Q: What does r2SCAN on HSE06 geometries give for Mg_Si-Ge_Si in β-Si3N4 (charge -1, spin 1/2, about Cs symmetry, nucleus: Si with 4 N at 1.72 to 1.73 Å, 1.73 Å from the atom with the most spin) (remark: the isotropic part lacks core polarization)?
A: The ²⁹Si Fermi contact term is 28.2 MHz and the ²⁹Si dipolar hyperfine coupling T (A∥ = a_iso + 2T) is 0.36 MHz.

Q: What does HSE06 give for Mg on Si's site next to vanadium (V, which isn't a vacancy) on Si's site in 4H-SiC in P63mc (4H polytype, charge -2, spin 1/2, on the quasi-cubic site of Si and the quasi-cubic site of Si, about C1 symmetry, nucleus: Si with 4 C at 1.85 to 1.89 Å, 3.1 Å from the atom with the most spin) (remark: the isotropic part lacks core polarization)?
A: The ²⁹Si Fermi contact term is -24.7 MHz and the ²⁹Si dipolar hyperfine coupling T (A∥ = a_iso + 2T) is -1.51 MHz.